Calculated properties

[HSE06 ΔSCF on r²SCAN geometries] a-InGaZnO4 (cooling rate 270 K/ps), metal atom (of those within 4 Å) whose 1s level changes most at interstitial H (charge +1) (remark: not checked against measurements; a learned potential made the glass; without the cell's charged background, about 0.2 eV higher per unit of positive charge; some sites include a lasting rearrangement of the glass): lowest In 3d binding energy shift among 8 In sites with respect to the In average in the defect-free film = -0.07 eV, shift in In 3d core-electron binding energy (ΔCEBE) from the In average of the film without defects, maximum of 8 indium sites = 0.81 eV, average In 3d binding energy shift of the 3 In atoms coordinated by 5 O, with respect to the In average in the defect-free film = 0.44 eV, average In 3d binding energy shift of the 4 In atoms coordinated by 6 O, with respect to the In average in the defect-free film = 0.08 eV, Zn 2p ⟨ΔEb⟩ over 12 Zn sites (zero at the mean Zn binding energy of the film without defects) = 0.45 eV, lowest Zn 2p binding energy shift among 12 Zn sites with respect to the Zn average in the defect-free film = -0.05 eV